Calculated properties

Calculations on an O atom (of a hydroxyl; neighbours Zn at 1.93 Å (which has 4 O), Zn at 2.04 Å (4 O), In at 2.23 Å (6 O); H at 0.999 Å; 1.0 Å from the defect) at interstitial H (charge -1; as a hydroxyl; nearest metals Ga at 2.3 Å, Zn at 2.5 Å, Zn at 2.6 Å, In at 3.0 Å and Zn at 3.1 Å) in amorphous InGaZnO4 (cooled at 3 K/ps) with r²SCAN (remark: such values missed their lab check; a learned potential made the glass; it may ionize in a larger cell; metals trap two of the electrons, and in HSE06 such forms are almost never as stable as charge +1) yield a quadrupole coupling C_Q of ¹⁷O of -4.47 MHz and a field-gradient asymmetry η of 0.24.